Computed values

At the DFT (LDA) level, ScRhS (F-43m) shows a minimum optical phonon frequency ω_min at the Γ point (imaginary modes negative) of 203.9 cm-1.

At the SevenNet-l3i5 (machine-learned potential) level, tetragonal HfPt4 (I4/m, No. 87) shows an elastic tensor component C44 of 85.00 GPa, a VRH Poisson's ratio of 0.359, a longitudinal sound velocity v_l (polycrystalline) of 3.955 km/s, a speed of sound (shear waves, polycrystal) of 1.853 km/s and a θ_D from the mean sound velocity of 244.8 K.

According to DFT-r2SCAN, orthorhombic AgCu5 (Pmmm, No. 47) has a minimum optical phonon frequency ω_min at the Γ point (imaginary modes negative) of 80.99 cm-1.

At the DFT-PBEsol level, monoclinic VTiWSi6 (P2, No. 3) (fixed ZrTiWSi6 cell) shows a λ_ep of 0.453 and an electron mean free path at 300 K of 5.008 nm.